transition-state theory with Eckart tunneling on r²SCAN-D4//ωB97X-D3(BJ) gives the gas-phase oxidative addition Rh(C2H4)Cp + H2O → RhH(C2H4)Cp(OH) (remark: the same calculation in ωB97M-V missed its lab check on rates; may be far slower at low pressure) a log10 of the rate constant in cm³ molecule⁻¹ s⁻¹ (100 °C, high-pressure limit) of -14.3, a log10 of the rate constant in cm³ molecule⁻¹ s⁻¹ (200 °C, high-pressure limit) of -14.1, a log10 of the rate constant in cm³ molecule⁻¹ s⁻¹ (300 °C, high-pressure limit) of -14.0 and a log10 of the rate constant in cm³ molecule⁻¹ s⁻¹ (400 °C, high-pressure limit) of -13.9.